Simulation summary

Formula  Case  Functional  Remark  Result
methylated amorphous SiO2 as a model for SiOCH, with 2.8 Si–CH3 nm⁻² and 1.4 OH nm⁻²  reaction O-H* + SiH3(nBu) → O-SiH2(nBu)* + H2 (SiH3(nBu) = butylsilane), 1.45 nm² supercell, gas pressure 10 Pa  transition-state theory on HSE06-D3(BJ)//r²SCAN+rVV10  r2SCAN+rVV10 missed its lab check on sticking probabilities; one patch of a glass that a learned potential made; the slab may have a lower form  Arrhenius activation energy for reaction from the adsorbed state (250 °C) 1.54 eV; lg(k/s⁻¹) for the reaction starting from the adsorbed state, 250 °C -3.2; log10 k_r (reverse reaction, k_r in s⁻¹) at 250 °C -12.0; log10 of the reaction probability per surface collision at 250 °C -14.6
amorphous Si3N4 with 4.3 NH2 and 4.3 NH per nm²  reaction [C6H5S]* + MoCl5 → Cl* + [C6H5S]MoCl4 at a full inhibitor layer of benzenethiol (bound by PhSH + NH2* → C6H5S* + NH3; 3.4 per nm²), 1.16 nm² cell, gas at 10 Pa  transition-state theory on optB88-vdW//r²SCAN+rVV10  not checked against measurements; from a constrained structure, not a true saddle; its edge-sharing tetrahedra may be unusually reactive; one patch of a glass that a learned potential made; the slab has a lower form; with estimated vibrations  Arrhenius activation energy for reaction from the adsorbed state (400 °C) 1.21 eV; lg(k/s⁻¹) for the reaction starting from the adsorbed state, 400 °C 1.6; log10 k_r (reverse reaction, k_r in s⁻¹) at 400 °C -0.7; log10 of the reaction probability per surface collision at 400 °C -10.4
amorphous Al2O3 with 7.2 OH per 100 Å² of surface  reaction O-H* + Mo(PhEt)2 → O-Mo(PhEt)(PhEt·H)* (Mo(PhEt)2 = bis(ethylbenzene)molybdenum) at a full inhibitor layer of bis(dimethylamino)dimethylsilane (bound by SiMe2(NMe2)2 + H* → SiC4H12N* + C2H7N; 1.8 per nm²), less one molecule per cell,, 1.11 nm² supercell, gas pressure 10 Pa  transition-state theory on optB88-vdW//r²SCAN+rVV10  not checked against measurements; an unconfirmed saddle; crowded by its periodic images; one patch of a glass that a learned potential made; the slab has a lower form; with estimated vibrations  Arrhenius activation energy for reaction from the adsorbed state (250 °C) 1.53 eV; lg(k/s⁻¹) for the reaction starting from the adsorbed state, 250 °C -2.5; log10 of the one-way (forward) rate per site in s⁻¹ at 250 °C, with no reverse reaction -2.7
bare W(110)  reaction benzotriazole → C6H5N3* (with its ring open), 1.13 nm² cell, gas at 10 Pa  transition-state theory on rev-vdW-DF2//r²SCAN+rVV10  this method missed its lab check on sticking probabilities  Arrhenius activation energy for reaction from the adsorbed state (250 °C) 0.06 eV; lg(k/s⁻¹) for the reaction starting from the adsorbed state, 250 °C 12.7; log10 k_r (reverse reaction, k_r in s⁻¹) at 250 °C 3.3; log10 of the reaction probability per surface collision at 250 °C 0.0
clean Cu(111)  reaction [C2H5S]* + Ru(tmm)(CO)3 → [C2H5S]Ru(tmm)(CO)2* + CO (Ru(tmm)(CO)3 = tricarbonyl(trimethylenemethane)ruthenium) at a full inhibitor layer of ethanethiol (bound by EtSH → C2H5S* + ½ H2; 6.1 per nm²), less one molecule per cell,, 1.48 nm² supercell, gas pressure 10 Pa  transition-state theory on optB88-vdW//r²SCAN+rVV10  not checked against measurements; from a constrained structure, not a true saddle; with estimated vibrations  Arrhenius activation energy for reaction from the adsorbed state (250 °C) 1.95 eV; lg(k/s⁻¹) for the reaction starting from the adsorbed state, 250 °C -5.7; log10 k_r (reverse reaction, k_r in s⁻¹) at 250 °C 7.5; log10 of the reaction probability per surface collision at 250 °C -17.7
amorphous HfO2 with 6.7 OH per 100 Å² of surface  reaction HfCl4 → HfCl3* + Cl* at a full inhibitor layer of acetic acid (bound by AcOH + OH* → C2H3O2* + H2O; 6.7 per nm²), 1.19 nm² supercell, gas pressure 10 Pa  transition-state theory on rev-vdW-DF2//r²SCAN+rVV10  not checked against measurements; from a constrained structure, not a true saddle; one patch of a glass that a learned potential made; other bonds change too; with estimated vibrations  Arrhenius activation energy for reaction from the adsorbed state (250 °C) 4.52 eV; lg(k/s⁻¹) for the reaction starting from the adsorbed state, 250 °C -30.5; log10 of the reaction probability per surface collision at 250 °C -37.0
clean Ru(0001)  reaction MoCl5 → MoCl5* (between the inhibitors) at a full inhibitor layer of butanethiol (bound by BuSH → C4H9S* + ½ H2; 5.7 per nm²), less one molecule per cell,, 1.57 nm² supercell, gas pressure 10 Pa  transition-state theory on rev-vdW-DF2//r²SCAN+rVV10  not checked against measurements; from a constrained structure, not a true saddle; the adsorbed precursor is ionized, so this holds only at about one per cell; the inhibitors move aside, over an unknown barrier; the top may be a constrained point on the way into the layer; with estimated vibrations  Arrhenius activation energy for reaction from the adsorbed state (400 °C) 0.49 eV; lg(k/s⁻¹) for the reaction starting from the adsorbed state, 400 °C 8.5